Calculated properties

With PBEsol, we obtain for Ca₂GaIrRuSi in Pmm2 (under +2.25% shear between [010] and [100]) a D(E) averaged from about 0.2 eV below to about 0.2 eV above E_F of 0.317 states/eV per atom, a strain energy of 2.401 meV atom⁻¹ and a σ_shear of 1.694 GPa.

With r2SCAN, we obtain for MoTaW in Amm2 a D(E) averaged from about 0.2 eV below to about 0.2 eV above E_F of 0.442 states/eV per atom, an isotropically averaged Drude plasma energy of 7.185 eV and a direction-averaged ρλ of 8.574 10⁻¹⁶ Ω m².

With r2SCAN, we obtain for NiRuTiZn in Pmmm (in the ScRuNiZn lattice) (remark: doubtful) a D(E) averaged from about 0.2 eV below to about 0.2 eV above E_F of 0.274 states/eV per atom.

Calculations on CaGaRh₂Si in I4mm with rMS-RPBEl yield a D(E) averaged from about 0.2 eV below to about 0.2 eV above E_F of 0.400 states/eV per atom.

With HSE06, we obtain for Li₂Zn₃ in P3̄m1 a D(E) averaged from about 0.2 eV below to about 0.2 eV above E_F of 0.364 states/eV per atom.

Calculations on AuCoP in P4/nmm (in the RhCoP lattice) with LDA yield a D(E) averaged from about 0.2 eV below to about 0.2 eV above E_F of 0.743 states/eV per atom.

With r2SCAN+D3(BJ)+SOC, we obtain for C₄SiTa₂Ti in P2/m a D(E) averaged from about 0.2 eV below to about 0.2 eV above E_F of 0.304 states/eV per atom.

Calculations on MgSbZr in P4/nmm with r2SCAN yield a D(E) averaged from about 0.2 eV below to about 0.2 eV above E_F of 0.287 states/eV per atom, an isotropically averaged Drude plasma energy of 2.981 eV, an intraband plasma energy for polarisation parallel to the basal plane of 3.622 eV, an unscreened plasma frequency along c of 0.656 eV, a direction-averaged ρλ of 33.75 10⁻¹⁶ Ω m² and a basal-plane ρλ of 22.86 10⁻¹⁶ Ω m².

With r2SCAN, we obtain for GaMg₄Zn in I422 a D(E) averaged from about 0.2 eV below to about 0.2 eV above E_F of 0.365 states/eV per atom.

Calculations on As₄Cd₂GeSn in I4̄2m with r2SCAN+SOC yield a D(E) averaged from about 0.2 eV below to about 0.2 eV above E_F of 0.063 states/eV per atom.

With r2SCAN, we obtain for MoPt₃ in P4/mmm a D(E) averaged from about 0.2 eV below to about 0.2 eV above E_F of 0.762 states/eV per atom, an avg. Fermi velocity v_F of 5.400 10⁵ m/s, an isotropically averaged Drude plasma energy of 7.086 eV, an intraband plasma energy for polarisation parallel to the basal plane of 7.800 eV, an unscreened plasma frequency along c of 5.382 eV and a direction-averaged ρλ of 6.478 10⁻¹⁶ Ω m².

Calculations on PdPtScY in Amm2 (in the YScPdCu lattice) with optB88-vdW yield a D(E) averaged from about 0.2 eV below to about 0.2 eV above E_F of 0.720 states/eV per atom and an avg. Fermi velocity v_F of 4.042 10⁵ m/s.

With OFR2, we obtain for In3GaPSb3 in R3m a D(E) averaged from about 0.2 eV below to about 0.2 eV above E_F of 0.038 states/eV per atom.

With vdW-DF2, we obtain for CaCu2Zn2 in I4/mmm a D(E) averaged from about 0.2 eV below to about 0.2 eV above E_F of 0.448 states/eV per atom.

With PBEsol, we obtain for FeO₆Sr₂Ta in Fm3̄m (remark: not the ground state) a D(E) averaged from about 0.2 eV below to about 0.2 eV above E_F of 0.197 states/eV per atom, a DOS spin polarization near E_F of 10.33 % and a largest on-site spin moment of 3.809 Bohr magnetons.

Calculations on AlInSb₂ in Cmmm with PBEsol (remark: doubtful) yield a D(E) averaged from about 0.2 eV below to about 0.2 eV above E_F of 0.473 states/eV per atom and an avg. Fermi velocity v_F of 8.419 10⁵ m/s.

Calculations on Ga2Al3PN4 in R3m with OFR2 yield a D(E) averaged from about 0.2 eV below to about 0.2 eV above E_F of 0.081 states/eV per atom.

Calculations on RuSc₄ in I4/m with WC yield a D(E) averaged from about 0.2 eV below to about 0.2 eV above E_F of 1.128 states/eV per atom.

With r2SCAN, we obtain for Co₅NiTi in P4/mmm (remark: doubtful) a D(E) averaged from about 0.2 eV below to about 0.2 eV above E_F of 0.944 states/eV per atom, a DOS spin polarization near E_F of -78.59 % and a largest on-site spin moment of 1.886 Bohr magnetons.

With LDA, we obtain for Ca2Ge4AsP3 in Pm (+6.75% shear strain between [010] and [001]) a D(E) averaged from about 0.2 eV below to about 0.2 eV above E_F of 0.086 states/eV per atom, a strain energy of 20.97 meV atom⁻¹ and a σ_shear of 4.928 GPa.

With WC, we obtain for GeV₆W in Pm3̄ a D(E) averaged from about 0.2 eV below to about 0.2 eV above E_F of 0.836 states/eV per atom.

Calculations on AuGaZr₆ in Pm3̄ with PBEsol yield a D(E) averaged from about 0.2 eV below to about 0.2 eV above E_F of 0.894 states/eV per atom, a Voigt–Reuss–Hill shear modulus of 61.91 GPa, a Young's modulus E in the Hill approximation of 158.4 GPa, a c11 of 228.9 GPa, a c12 of 64.80 GPa and a c44 of 51.20 GPa.

Calculations on AgAlCu₂O₄ in I4̄2m with PBEsol yield a D(E) averaged from about 0.2 eV below to about 0.2 eV above E_F of 0.320 states/eV per atom, a DOS spin polarization near E_F of -30.79 %, a Voigt–Reuss–Hill shear modulus of 27.08 GPa, a Young's modulus E in the Hill approximation of 75.87 GPa, a c11 of 228.2 GPa and a c12 of 169.7 GPa.

With HSE06, we obtain for BaNiSn3 in I4mm (+1% biaxial strain in the (001) plane) a D(E) averaged from about 0.2 eV below to about 0.2 eV above E_F of 0.328 states/eV per atom, a strain energy of 2.031 meV atom⁻¹ and an average in-plane stress (tensile positive) of 1.166 GPa.